DFT results

Formula, Space group, System, Theory, Result
Hf3S4Te4V, "P3m1, no. 156", -, rVV10, magnetic moment 0.10 μ_B/atom
Ge3Se2SnTe2, "R3m, no. 160", "-2.25% strain along the [1-100] axis, no transverse cell relaxation", rev-vdW-DF2, calculated min. direct gap 0.390 eV
ordered W1.5Mo1.5Pt, "P-4m2, no. 115", "(001) biaxial strain, ε = +1.2%", LAK, electronic DOS in a window of about ±0.2 eV centered on the Fermi energy 0.717 states/eV per atom
Cd5HgS3Te3, "Cm, no. 8", -, r2SCAN meta-GGA, effective mass of electrons 0.09 m_e
AgClNa2, "Cmcm, no. 63", -, r2SCAN meta-GGA, formation enthalpy -0.96 eV/atom
Al3VZr2, "R-3m, no. 166", ferromagnetic (10-11) planes stacked antiferromagnetically, DFT (PBEsol), magnetic moment 0.00 μ_B/atom
Li2Rb2Te4Zr, "C222, no. 21", -, DFT (PBEsol), effective mass of electrons 0.95 m_e
CoLi4S7Sn2, "C2, no. 5", -, DFT (PBEsol), effective mass of electrons 1.18 m_e